{"formula": "clean tungsten (110) surface", "case": "tris(methylcyclopentadienyl)yttrium adsorbed on a full inhibitor layer of aniline (bound by aniline → C6H6N* + ½ H2; 2.7 per nm²), less one molecule per cell,, cell footprint 1.48 nm²", "xc": "r2SCAN+rVV10", "remark": "not checked against measurements", "molecular adsorption energy (negative if bound) [eV]": -1.62}